Sr2CaNAs in Imma, S dopant on an As site, 1 in 6 / PBEsol (remark: doubtful) / net spin moment of the cell 0.084 μB / largest spin moment on one atom 0.002 μB
BaAl4O7 in C2/c, Zn dopant on an Al site (site 2 of 2), 1 in 8 / EV93 / net spin moment of the cell 0.998 μB / largest spin moment on one atom 0.188 μB